Computed values

Calculations on randomly placed Mg atoms on Al sites in RhAl [Pm-3m, no. 221] (25.0 per 100 lattice sites, or 50% of the Al sites) with PBEsol yield a smallest nearest-neighbour separation between aluminum atoms of 3.00 Å, a closest Al···Mg contact of 2.97 Å, a closest Al···Rh contact of 2.50 Å, a smallest nearest-neighbour separation between magnesium atoms of 2.94 Å, a closest Mg···Rh contact of 2.57 Å and a smallest nearest-neighbour separation between rhodium atoms of 2.82 Å.